DFT results

compound; system; theory; remark; Ru 3d5/2 chemical shift referenced to the substrate's own Ru 3d5/2 line [eV]
clean (110) surface of RuAl; "surface Ru atom (bonded to 6 Al and 4 Ru, and to N of the adsorbate; 0.3 Å above the adsorbate-free surface's top heavy atom) beside intact adsorbed NO, coverage 1.00 per nm²"; PBEsol ΔSCF on r²SCAN+rVV10 geometries; "its lab check passed, but had no case like this; at best metastable, as a reacted form is lower"; 1.15